Computed values

1. In-Ga-Zn oxide (amorphous, 4:2:3 metal atomic ratio), In atom (bonded to 5 O; to 6 O without the defect; 2.60 Å from the defect) at an O vacancy (charge +2; the missing O was bonded to 4 In; nearest metals In at 2.3 Å, In at 2.3 Å, In at 2.6 Å, In at 2.6 Å and In at 3.3 Å): r2SCAN (remark: not checked against measurements; a learned potential made the glass; without the cell's charged background, about 0.2 eV higher per unit of positive charge; with the core hole its sign may differ) initial-state In 1s core-level binding energy shift relative to the In average in the defect-free film -0.04 eV, change in the atom's initial-state In 1s binding energy on introducing the defect 0.42 eV
2. Dy2O3 in Ia-3, interstitial Li: DD-RSH-CAM distance between Li and its nearest neighbor O in the +1 charge state 1.83 Å, distance between Li and its nearest neighbor O in the 0 charge state 1.81 Å
3. reaction Ru(cyclo[CCHCHCHCH])(Cp)* → Ru(Cp)* + cyclo[CCHCHCHCH]* on Al-terminated RuAl(100): rev-vdW-DF2 (remark: this method puts whole depositions too far uphill) reaction energy for separately adsorbed reactants and products 0.02 eV
4. Si(CH3)3-OSi(OH)3 (a model compound for silanized oxides or low-k films) undergoing Si–O cleavage by OH⁻ in aqueous medium, 1 M etchant, 3 more waters treated explicitly, associative channel: DLPNO-CCSD(T)/CBS//B3LYP-D4 plus ωB97M-V/SMD solvation (remark: this method missed its lab check) Gibbs free energy of the reactant complex relative to the separated reactants at 25 °C -10.4 kJ/mol, Gibbs free energy change at 25 °C from the separated reactants to transition state 1 (Si-O bond-forming step) 75.8 kJ/mol, ΔGIM relative to the sum of the isolated reactants (adduct intermediate, T = 25 °C) 63.4 kJ/mol, free energy of the second transition state (Si–O bond breaking) relative to the isolated reactants at 25 °C 71.8 kJ/mol, G(product complex) − G(separated reactants) at 25 °C 4.5 kJ/mol
5. diamond cubic Si in Fd-3m, interstitial B, net spin 0 μB at charge +1 and 1 μB at charge 0: r²SCAN + one-dimensional multiphonon theory with HSE06 coupling (remark: one charge is never the lowest (negative U); from an extrapolated curve; other routes probably dominate; such values missed their lab check badly, and real capture can be far faster) direct multiphonon-emission cross section for conduction-band electron capture at 300 K, q = +1 4.4e-16 cm²
6. GaN (P63mc) with O on 6.25% of the N sites (2.7×10²¹ cm⁻³), periodic array of neutral dopants, at the undoped r2SCAN lattice, no spin-orbit coupling: r2SCAN (remark: not checked against measurements) EF − EC (rigid-band approximation, undoped host at the same electron concentration) 1.883 eV, DOS at the Fermi level in the rigid-band approximation (undoped host, same electron density) 3.7e+21 per eV per cm³
7. bare TiN(100) slab, reaction MoO2Cl2 → MoO2Cl* + Cl* at a full inhibitor layer of benzenethiol (bound by PhSH → C6H5S* + ½ H2; 2.8 per nm²), 1.78 nm² supercell, gas pressure 10 Pa: transition-state theory on r²SCAN+rVV10 (remark: not checked against measurements; from a constrained structure, not a true saddle; the inhibitors move aside, over an unknown barrier; the product can fall back, so it assumes a further step that takes 1 s; with estimated vibrations) log10 of the net rate per site in s⁻¹ at 250 °C, ignoring competing reactions 4.2, log10 of the net rate per site in s⁻¹ at 400 °C, ignoring competing reactions 3.9, log10 of the net rate per site in s⁻¹ at 550 °C, ignoring competing reactions 1.0
8. TaN in P-6m2, H migration by the interstitial mechanism, no tunneling, in the slowest direction, within the (001) plane: r²SCAN+rVV10 + harmonic transition-state theory on rescaled r²SCAN geometries and vibrations (remark: not checked against measurements) base-10 logarithm of the diffusivity D (m²/s) at 100 °C -40.8, base-10 logarithm of the diffusivity D (m²/s) at 400 °C -25.1, base-10 logarithm of the diffusivity D (m²/s) at 800 °C -17.8, diffusion Ea (local Arrhenius slope, 400 °C) 2.61 eV, common logarithm of the diffusion frequency factor D₀ in m²/s at 400 °C -5.6
9. β-Si3N4 in P63/m, Se on N's site, on the N site with 3 Si neighbours at a mean 1.73 Å, net spin 1 μB at charge 0 and 0 μB at charge -1: HSE06 (remark: one charge is never the lowest (negative U); from an extrapolated curve; such barriers missed their lab check, and real ones can be far lower) height of the crossing point above the initial-state minimum in the configuration coordinate diagram, hole capture at q = -1 1.39 eV
10. free pair of neutral antimony and osmium atoms, energies in the center-of-mass system, collision at zero impact parameter, lowest state found: scalar-relativistic r²SCAN (remark: not checked against measurements; lacks spin-orbit coupling, which matters here) internuclear separation at closest approach for E = 1 eV 1.929 Å, internuclear separation at closest approach for E = 3 eV 1.864 Å, internuclear separation at closest approach for E = 10 eV 1.721 Å, internuclear separation at closest approach for E = 30 eV 1.525 Å, internuclear separation at closest approach for E = 100 eV 1.255 Å, internuclear separation at closest approach for E = 300 eV 1.003 Å
11. monoclinic hafnium(IV) oxide, complex of Hf-site Si and an O interstitial, lowest-energy structure taken separately for each charge: r2SCAN (remark: not checked against measurements) relaxation volume of the defect with charge -2, electron chemical potential at the VBM -0.9 Å^3, Ω_rel for q = -2 with EF at the conduction-band minimum -2.6 Å^3, gradient of formation energy against tensile biaxial strain, (001) plane, charge -2, p-type limit (EF at VBM) 38 meV/%, strain coefficient of the formation energy for uniaxial stress along [100], tension positive, charge state q = -2, EF = VBM -35 meV/%
12. substrate-free film of 3 cation layers cut parallel to (001) from crystalline TiO2 of the α-PbO2 structure type (Pbcn), indexed with a = 4.5 Å, b = 5.5 Å, c = 4.9 Å, no adsorbates: r²SCAN on r²SCAN+rVV10 geometries (remark: not checked against measurements) surface energy γ (mean of both faces) 1.4 J/m², absolute electrostatic potential energy difference between the vacuum regions on either side of the slab 0.00 eV